{"compound": "brownmillerite-type Ca2MnAlO5", "method": "DFT (PBE)", "density [g/cm³]": 3.66, "energy above competing phases [meV/atom]": 6, "cohesive energy [eV/atom]": 5.62}
{"compound": "BaPb2F6", "space_group": "I4/mmm", "method": "PBE0", "energy of formation [eV per atom]": -2.96}